First-principles data

vdW-DF-cx predicts that RbLi2SbBr6 (R-3) (+0.8% biaxial strain in the (0001) plane) has a strain-induced change in total energy of 0.482 meV atom⁻¹ and an average in-plane stress (tensile positive) of 0.291 GPa.

LDA predicts that Al₃Co₄Ge (P4/mmm, no. 123) (ε_biax = -1% in the (001) plane) has a magnetic moment of 0.11 μ_B/atom.

WC gives Al₆GaBN₈ (F4̄3m, no. 216) an electron effective mass m* of 0.42 mₑ.

r²SCAN gives Mg3ZnO4 (Pmmm) (at 16 GPa) a distance from Mg to its farthest first-shell neighbor of 2.057 angstrom and a change in cell volume of -7.434 %.

GGA-PBEsol gives Au₅Mn (P6̄2m, no. 189) (shear strain of +4.5% between the [0001] and [11̄00] directions) a DOS within ~0.2 eV of EF of 0.434 states/eV per atom, a spin polarization near the Fermi level of -30.68 %, a largest local spin magnetic moment μ_spin of 4.074 Bohr magnetons, a strain-induced change in total energy of 3.810 meV atom⁻¹ and a shearing stress (τ) of 1.480 GPa.

r²SCAN predicts that CuPN2 (I-42d) (-3.6% uniaxial strain along [001]) (remark: without LO-TO splitting) has a top zone-centre optical mode of 1036 cm-1.

r2SCAN+D3(BJ) predicts that Ti₄HfS₃Se₇ (P3m1, no. 156) (remark: without LO-TO splitting) has a top zone-centre optical mode of 352 cm-1.

DD-RSH-CAM predicts that Ca6HfSe8 (Fm-3m) has a calculated electronic band gap of 3.35 eV.

GGA-PBEsol predicts that HgZnCo₂Pt₈ (I4/mmm, no. 139) has a ΔEf of -0.12 eV/atom.

HSE06 predicts that TaLaO₄ (C2/m, no. 12) has a calculated minimum vertical band gap of 5.735 eV.

GW (G0W0 from HSE06) predicts that AlInN₂ (R3m, no. 160) (ε_biax = +0.8% in the (101̄0) plane) has a calculated minimum vertical band gap of 2.159 eV. Experiment gives Al0.5In0.5N (alloy, wurtzite, P63mc) an optical gap of 2.56 eV (film, sputtered on sapphire, degenerate n-type 10^20-10^21 cm-3, Burstein-Moss shifted).

HSE12 predicts that NbRh3 (Pm-3m) (-1.5% biaxial strain in the (110) plane) has a wavenumber of the lowest-lying optical phonon at the Brillouin zone centre (negative if imaginary) of 148.0 cm-1.